Simulation summary

Formula, System, Theory, Remark, Zn 1s BE shift (initial state only) vs. mean Zn BE of the defect-free film [eV], "Zn 1s binding energy shift without final-state effects, relative to the same atom in the absence of the defect [eV]"
low-density amorphous InGaZnO4 (5.24 g/cm³), "Zn atom (bonded to 4 O; 2.40 Å from the defect) at interstitial H (charge +1; as a hydroxyl; nearest metals Zn at 2.4 Å, In at 2.6 Å, Zn at 2.6 Å, Zn at 2.8 Å and In at 2.9 Å)", r2SCAN, "not checked against measurements; a learned potential made the glass; without the cell's charged background, about 0.2 eV higher per unit of positive charge; with the core hole its sign may differ", 0.69, 0.55